Simulation summary

1. orthorhombic Ru2AsSe [Pmm2]: LDA mean density of states in a window of roughly ±0.2 eV centred on E_F 0.569 states/eV per atom, average Fermi velocity 3.325 10⁵ m/s
2. monoclinic Hf4Ir7Co [C2/m]: PET-OMat-S (machine-learned potential) (remark: without LO-TO splitting) maximum zone-center phonon frequency (no LO-TO splitting) 279 cm^-1